Computed values

- CHCCHC adsorbed on the Ir (111) facet: rev-vdW-DF2 shortest bond from adsorbate C to surface Ir 1.99 Å, longest C-C bond length within the adsorbate 1.45 Å, C-H bond length within the adsorbate 1.09 Å